Calculated properties

| Crystal | System | Functional | Remark | Isotropic hyperfine parameter a for In-115 [MHz] | Smallest-magnitude principal value of the ¹¹⁵In hyperfine tensor [MHz] | ¹¹⁵In A-tensor principal value (middle by absolute value) [MHz] | ¹¹⁵In HFCC (largest-magnitude principal component) [MHz] |
|---|---|---|---|---|---|---|---|
| amorphous phase of InGaZnO4 (270 K/ps quench) | In atom (neighbours O at 2.06, 2.07, 2.15, 2.27 and 2.36 Å; nearest metal Zn at 3.05 Å; 5.45 Å from the defect) at an O vacancy holding one H (charge 0; as H on metal; the missing O was bonded to 2 In, 1 Ga and 1 Zn; nearest metals In at 2.1 Å, Zn at 2.2 Å, In at 2.3 Å, Ga at 3.2 Å and Ga at 3.4 Å) | HSE06 on r²SCAN geometries | not checked against measurements; a learned potential made the glass; it may ionize in a larger cell; this method's Ga and In couplings were 30 to 70% too small in two measured radicals; the isotropic part lacks core polarization; this form is never the stable one in HSE06 | 79.0 | 78.0 | 78.0 | 81.0 |